First-principles data

PW91 predicts that In3GaAsSb3 (space group Pmm2) (+3.6% shear strain between [100] and [010]) has an energy difference ΔE with respect to the unstrained lattice of 1.990 meV atom⁻¹ and a shear stress of 0.540 GPa.

SevenNet-l3i5+D3(BJ) (machine-learned potential) predicts that In3GaAl2Sb6 (space group Cm) (+2.4% uniaxial strain along [100]) has an energy difference ΔE with respect to the unstrained lattice of 2.526 meV atom⁻¹ and an applied uniaxial stress (σ > 0 for tension) of 1.069 GPa.

GFN1-xTB (tight binding) predicts that Sn3SiGe2 (space group Imm2) (+2% biaxial strain in the (001) plane) has an energy difference ΔE with respect to the unstrained lattice of 5.026 meV atom⁻¹ and an average in-plane stress (σ_xx + σ_yy)/2 (tensile > 0) of 1.292 GPa.

DFT (PBE) gives SiSn (space group Pmma) (-1% uniaxial strain along [010]) an energy difference ΔE with respect to the unstrained lattice of 0.900 meV atom⁻¹ and an applied uniaxial stress (σ > 0 for tension) of -0.960 GPa.